r2SCAN+U gives Zn2Pd3O8 (C2/m) a volume of 11 Å³ per atom.